aqueous [Ru(C2H5O7P2)(OH)(H2O)2], octahedral, triplet, ligand bound by 1 alcohol O and 2 phosphoryl O, protonated at phosphoryl O ×2; ligand, in any protonation state: 1-hydroxyethane-1,1-diphosphonate by B3LYP-D4/C-PCM with 12 explicit outer waters → mean bond length from Ru to the ligand's alcohol O 1.946 Å, mean bond length from Ru to the ligand's phosphoryl O 2.042 Å, mean bond length from Ru to hydroxide 1.892 Å, mean bond length from Ru to water 2.058 Å, number of hydrogen bonds donated to the outer waters 6, number of hydrogen bonds accepted from the outer waters 6